Computed values

compound & space group & system & method & remark & result \\
\hline
low-cristobalite SiO$_2$(101) (single-silanol coverage: 4.9 nm⁻²) & - & band of the antisymmetric deformation of CH3 bonded to O (2 modes per cell) at the reacting site after the step O-H* + Hf(MeCp)2Me(OMe) → O-Hf(MeCp)Me(OMe)* + MeCpH, 1.6 nm² cell & rev-vdW-DF2 & such values missed their lab check in r2SCAN+rVV10; the product may have lower forms & harmonic vibrational frequency (intensity-weighted average) 1439 cm⁻¹ \\
amorphous Ga-Zn oxide (Ga:Zn = 1:2) & - & O atom (neighbours Ga at 1.93 Å (which has 3 O), Zn at 1.94 Å (4 O), Zn at 1.99 Å (4 O), Zn at 2.04 Å (3 O); 2.41 Å from the defect) at an O vacancy holding two H (charge 0; as two H on metals; the missing O was bonded to 1 Ga and 3 Zn; nearest metals Ga at 1.7 Å, Zn at 2.2 Å, Zn at 2.4 Å, Zn at 2.5 Å and Zn at 3.3 Å) & HSE06 ΔSCF on r²SCAN geometries & not checked against measurements; a learned potential made the glass; includes a lasting rearrangement of the glass & O 1s BE shift vs. mean O BE of the defect-free film 0.25 eV \\
beta-Ga2O3 & C2/m & K on Ga's site, on the Ga site with 6 O neighbours at a mean 2.00 Å, net spin 1 μB at charge +1 and 0 μB at charge 0 & r²SCAN & the same atoms are lower as another defect; from an extrapolated curve; such values missed their lab check & structural relaxation energy of the q = +1 state from the atomic positions of the q = 0 state 0.61 eV; mean number of phonons emitted (Huang–Rhys factor) on relaxing in charge state +1 from the charge 0 geometry 14 \\
Al(C$_2$H$_5$)$_3$* → Al(C$_2$H$_5$)$_2$* + C$_2$H$_5$* on RuAl(100) with Al termination and a PF$_3$ precoverage of 1.9 per nm² & - & 1.07 nm² cell & harmonic transition-state theory on r²SCAN+rVV10//rev-vdW-DF2 & the same calculation in rev-vdW-DF2 missed its lab check on clean surfaces' barriers; an adsorbed state may be short-lived; no saddle, and the path may rise further; may be too fast, as any rise to the separated fragments isn't counted & 200 °C forward rate constant, log10(k/s⁻¹) 4.9; 300 °C forward rate constant, log10(k/s⁻¹) 6.2; 400 °C forward rate constant, log10(k/s⁻¹) 7.1 \\